Simulation summary

PBEsol run on Si: silicon with 2 O and 1 Si added, structure 555e7c finished: net change in energy since the start = -0.48 eV